Task: estimate the B3LYP-D4/C-PCM result for the intermediate in the aqueous cleavage of the Si-B bond of SiH2(OH)-BH3⁻ (a cluster model of boron-doped silicon) by HF with H3O⁺ (3 further explicit waters, etchant at 1 mol/L, its parts already together, direct path with no adduct; at this point: with the bond whole).
Answer: silicon–boron separation along the bond to the leaving group 2.220 Å